Computed values

Within MS0, the (100) surface of Cr2As (space group P4/nmm) (7.0 Å film) (remark: doubtful) is found to have a density of states within about 0.2 eV of the Fermi energy of 0.524 states/eV per atom, a spin polarisation in the vicinity of the Fermi level of 14.48 % and a maximum local spin moment of 3.518 Bohr magnetons.
AgAl6 (space group #166) was studied in r2SCAN meta-GGA, where its density of states within about 0.2 eV of the Fermi energy equals 0.332 states/eV per atom.
Within r2SCAN+rVV10, the (110) facet of Ga5Ni4Ru (space group #123) (8.3 Å thick film) is found to have a density of states within about 0.2 eV of the Fermi energy of 0.561 states/eV per atom.
Within HSE06 hybrid DFT, the (110) facet of Co5Mn (space group #123) (3.4 Å thick film) is found to have a density of states within about 0.2 eV of the Fermi energy of 0.182 states/eV per atom, a spin polarisation in the vicinity of the Fermi level of 19.04 % and a maximum local spin moment of 4.046 Bohr magnetons.
Within r2SCAN meta-GGA, the (010) surface of ZrTiSi4 (space group P-1) (15.1 Å film) is found to have a density of states within about 0.2 eV of the Fermi energy of 0.348 states/eV per atom.
The (110) facet of Mo3Nb5 (space group #123) (11.3 Å thick film) was studied in optPBE-vdW, where its density of states within about 0.2 eV of the Fermi energy equals 0.975 states/eV per atom.
The (100) facet of CaNiSi3 (space group #107) (8.1 Å thick film) was studied in DFT-LDA, where its density of states within about 0.2 eV of the Fermi energy equals 0.428 states/eV per atom.
GePbC (space group P-3m1) was studied in r2SCAN meta-GGA, where its density of states within about 0.2 eV of the Fermi energy equals 0.148 states/eV per atom.
The (111) facet of AuCu3-type Tl3Y (5.4 Å thick film) was studied in HSE06 hybrid DFT (remark: doubtful), where its density of states within about 0.2 eV of the Fermi energy equals 0.486 states/eV per atom.
Within DFT-LDA, the (100) facet of CuNiSi2Y (space group #119) (9.8 Å thick film) is found to have a density of states within about 0.2 eV of the Fermi energy of 0.592 states/eV per atom.
Within DFT-LDA, Ru3CoAl4 (space group I4/mmm) is found to have a density of states within about 0.2 eV of the Fermi energy of 0.667 states/eV per atom.
Within DFT (PBEsol), the (100) facet of CoMn8 (space group #139) (11.0 Å thick film) (remark: doubtful: the cells may be in different spin or electronic states, so their differences needn't come from the stated change) is found to have a density of states within about 0.2 eV of the Fermi energy of 1.077 states/eV per atom.